According to r2SCAN, Fe4TiSi3 (P4/mmm, No. 123) (remark: without LO-TO splitting) has a top zone-centre optical mode of 494 1/cm.
At the r2SCAN level, GaAuHf (P-6m2, No. 187) shows an intrinsic resistivity at 300 K of 53.0 micro-ohm cm.
At the r²SCAN + SOC level, Sr4AsNTe (Cmcm, No. 63) (remark: The undoped crystal's own electrons and holes change the coefficient by 10 μV/K or more up to 10¹⁸ per cm³ at 600 K and up to 10¹⁹ at 900 K, and the second set's often at heavier doping and lower temperature too. Those values hang on the gap, and on giving electrons and holes the same relaxation time. r2SCAN usually makes a gap too narrow. HSE06 gives these bands a gap of 1.13 eV) shows a Seebeck coefficient α at 600 K without doping of -158 μV K⁻¹ and a Seebeck coefficient α at 900 K without doping of -108 μV K⁻¹.
At the r2SCAN level, CuGaSnSe4 (I-4) (remark: signs depend on the cell's orientation) shows a d14 coefficient for second-harmonic generation of -102 pm/V and a d31 coefficient for second-harmonic generation of 25.5 pm/V.
According to r2SCAN, tritin tetraoxide (Pbam, No. 55) has a per-axis rms displacement of Sn atoms from equilibrium at 298 K of 0.094 Å and a per-axis rms displacement of O atoms from equilibrium at 298 K of 0.101 Å.
According to r2SCAN, CaSc2O4 (Pnma) has a thermal pressure coefficient along the a axis at 300 K of 4.5 MPa/K, a ∂P_b/∂T at constant strain at 300 K of 4.8 MPa/K and a thermal pressure coefficient along the c axis at 300 K of 4.5 MPa/K.
At the r2SCAN level, ordered Ba0.5Sr0.5MgF4 (I-4, No. 82) shows a largest ω_LO among the polar modes of 599 1/cm.
According to r²SCAN+rVV10, InYBa3S6 (R-3c, No. 167) (temp. 300 K) has a 3rd-order/2nd-order force ratio in percent for thermal displacements with classical statistics of 18, a percent of heat-carrying phonon scattering due to four-phonon processes of 4 and a wave-like tunneling share of κ_L in percent of 12.